| crystal | symmetry | case | method | formation enthalpy [eV/atom] | observed |
|---|---|---|---|---|---|
| NiPtS$_{2}$ | #10 | - | r2SCAN+rVV10 | -0.49 | - |
| Ca2HfCrC2N2 | P63/mmc | - | r2SCAN meta-GGA | -0.94 | - |
| Lu$_{2}$BeO$_{4}$ | #139 | - | r2SCAN meta-GGA | -3.23 | - |
| TbTiVN$_{4}$ | #62 | - | r2SCAN meta-GGA | -1.53 | - |
| thulium sesquisulfide | #193 | - | r2SCANh | -2.32 | - |
| LaRuSiO$_{5}$ | #14 | without spin polarization | r2SCAN meta-GGA | -2.55 | - |
| Ni$_{3}$Si$_{2}$ | #63 | - | r2SCAN meta-GGA | -0.50 | Ni3Si2 (orthorhombic, Cmc21): formation enthalpy -224 kJ/mol, or -0.464 eV/atom (298 K) |
| Fe$_{3}$C$_{4}$H$_{6}$S$_{3}$ | #12 | - | DFT (PBEsol) | -0.33 | - |
| YNbF$_{6}$ | #166 | - | r2SCAN meta-GGA | -3.68 | - |
| MnNbP2O6 | P1 | - | r2SCAN+U+rVV10 | -2.30 | - |
| MgCr$_{2}$C | #164 | - | r2SCAN meta-GGA | 0.08 | - |
| Ba$_{2}$As | #122 | - | r2SCAN meta-GGA | -1.12 | - |
| lanthanum monofluoride | #216 | - | r2SCAN meta-GGA | -2.69 | - |
| Y$_{2}$V$_{2}$Ge$_{2}$C | #139 | - | DFT (PBEsol) | -0.76 | - |
| Al$_{2}$RuO$_{6}$ | #136 | - | r2SCAN+U | -2.17 | - |
| MgRu5 | P63/mcm | - | r2SCAN meta-GGA | 0.21 | - |